At the r²SCAN level, full-Heusler Fe2TiSi shows a static dielectric constant ε_0 of 49.
According to r²SCAN and r²SCAN+rVV10, BaSe2 (C2/c) has a static dielectric constant ε_0 of 11.
At the r²SCAN level, HfTeO5 (C2/c) shows a static dielectric constant ε_0 of 16.
At the r²SCAN level, Y3Ga5O12 (Ia-3d) shows a static dielectric constant ε_0 of 12. As measured, it has a static permittivity of 12.6 (garnet).
According to r²SCAN+rVV10 and HSE06, PbCu(SO4)(OH)2 (P21/m) has a static dielectric constant ε_0 of 13.
According to r²SCAN, La2Ti4O11 (C2/c) has a static dielectric constant ε_0 of 27.
At the r²SCAN level, AgBSe2 (I-42d) shows a static dielectric constant ε_0 of 10.
According to r²SCAN, Th2N2S (P-3m1) has a static dielectric constant ε_0 of 22.
According to PBEsol+U, Ca2FeReO6 (P21/c) has a static dielectric constant ε_0 of 26.
At the r²SCAN level, SrSi6N8 (Imm2) shows a static dielectric constant ε_0 of 13.
At the r²SCAN and r²SCAN+rVV10 level, K2PtCl4 (P4/mmm) shows a static dielectric constant ε_0 of 5.
At the r²SCAN level, YBi(BO3)2 (R-3) shows a static dielectric constant ε_0 of 21.